DFT results

formula	symmetry	system	functional	remark	result
ordered CsK₀.₅Rb₀.₅Te	P4̄m2	-	DFT-HSE06	doubtful: it includes the strain energy of another functional's geometry	E_mix (ref. CsRbTe and CsKTe, both F4̄3m) 0.508 meV atom⁻¹
ordered Bi₂Se₀.₅Te₂.₅	R3̄m	+1.6% uniaxial strain parallel to [11̄00]	rVV10	doubtful: the gap is so narrow that the bands may be crossed or inverted	calculated min. direct gap 0.110 eV
GeIn₂Te₄	R3̄m	-	TASK	-	density of states within about 0.2 eV of the Fermi energy 0.140 states/eV per atom
rock-salt GaN	-	+4.5% (110) biaxial strain	DFT-r2SCAN	-	minimum optical phonon frequency ω_min at the Γ point (imaginary modes negative) -157.9 cm^-1